Simulation summary

U2S3OCl4 (space group #160) | rVV10 (remark: doubtful: the cell and its end members may not have kept one structure) | energy relative to the composition-weighted average of UO2Cl2 and US2Cl2 in their R-3m forms: 9.595 meV atom⁻¹